Computed values

diamond (C), interstitial chlorine atom, charge -1 / hybrid DFT (HSE06) (remark: from a small supercell, whose images affect the defect strongly) / on-site force constant of Cl (softest direction) 16.5 eV/Å² / on-site force constant of Cl (intermediate direction) 53.3 eV/Å² / on-site force constant of Cl (stiffest direction) 96.5 eV/Å²